crystal & symmetry & system & theory & remark & result \\
\hline
TmNiGa$_2$ & Cmcm & (001)-oriented surface, Ga-terminated, with TmNi beneath & r2SCAN meta-GGA & - & γ$_{surf}$ 1.72 J/m2 \\
Ag$_2$PSe$_3$ (silver hexaselenohypodiphosphate) & P2$_1$2$_1$2$_1$ & point defect $\mathrm{Sb_{Se}}$, 4a site (0.08, 0.68, 0.04), most favorable growth conditions for the defect & r²SCAN with HSE06 band edges & - & formation energy (E$_F$ = E$_g$/2) 1.18 eV \\
SnPO$_3$F (tin(II) monofluorophosphate) & P2$_1$/c & point defect $\mathrm{Sb_{Sn}}$, in the growth limit that most favours this defect & r²SCAN+rVV10 with HSE06 band edges & further charges may be stable & formation energy at the VBM for charge state +1 -1.18 eV; formation energy at the VBM for charge state 0 1.77 eV; formation energy at the VBM for charge state -1 4.87 eV \\
Ca$_2$Pt$_3$O$_8$ & R-3m & point defect $\mathrm{La_{Ca}}$ & r²SCAN with HSE06 band edges & further charges may be stable & emission bandwidth at 300 K for hole capture by a center of charge 0 0.57 eV \\
Gd2Ni2In & Cmmm & (110) surface, ending in half a plane of In over Ni & r2SCAN meta-GGA & - & E$_{vac}$ − E$_F$ 3.78 eV \\
Si$_2$N$_2$O (disilicon dinitride oxide) & Cmc2$_1$ & $\mathrm{F_{O}}$–$\mathrm{O_{N}}$ complex & HSE06 hybrid DFT & - & (+2/0) CTL above the VBM 2.59 eV; (+2/0) CTL below the CBM 4.02 eV; (0/-2) CTL above the VBM 5.35 eV; (0/-2) CTL below the CBM 1.26 eV \\
Ge$_3$Sb$_2$O$_9$ & P6$_3$/m & point defect $\mathrm{O_{i}}$, in the growth limit that most favours this defect & r²SCAN+rVV10 with HSE06 band edges & further charges may be stable & formation energy (E$_F$ = E$_g$/2) 1.71 eV \\
MnSi$_2$ (manganese disilicide) & P4/mmm & (001)-oriented surface, Si-terminated, with Mn beneath & r2SCAN meta-GGA & - & γ$_{surf}$ 2.05 J/m2 \\